compound	space group	case	method	substitutional energy [eV]
ferroelectric LiNbO3	R3c	S substituting for O, 1 in 24	MACE-MPA-0+D3(BJ) (machine-learned potential)	3.4